When Co2ThSi2(100) (I4/mmm) (8.0 Å thin film) is calculated with rVV10, the density of states within about 0.2 eV of the Fermi energy is 0.568 states/eV per atom and the maximum site-projected spin moment is 0.000 Bohr magnetons.